1. La₅NO₂Se₂S₂ [C2/m]: BEEF-vdW (remark: doubtful: it includes the strain energy of another functional's geometry) formation energy referenced to the C2/m phases of La₅NO₂S₄ and La₅NO₂Se₄ -2.304 meV/atom